Computed values

[TASK] a-Al2O3/a-Si3N4 interface with a nearby nitrogen vacancy, within a-Si3N4, 1.2 Å beyond interface 2, first shell of 3 Si (remark: one site in one model; the defect moves or rebonds away from this site; the same calculation in HSE06 missed its lab check): E(+1/-1) − EV, with EV of amorphous Si3N4 = 1.95 eV